Calculated properties

Crystal	Symmetry	Theory	Total magnetic moment per atom [μ_B/atom]
monoclinic Li2Ca3S4	C2/c, monoclinic	DFT (r2SCAN)	0.00